W diffusion along the coincidence interface of Ru(0001) with bcc Ta(110), 6:5 surface unit cells, twist angle 19.5°, in-plane strain in Ta of 0.2% and -1.8% / PBEsol (remark: the same calculation in r2SCAN missed its lab check; an idealized interface; metastable, as the host can rebuild around the defect) / migration barrier of the W_Ru–V_Ru complex in the [2-1-10] direction 2.35 eV / migration barrier of the W_Ru–V_Ru complex in the [01-10] direction 2.51 eV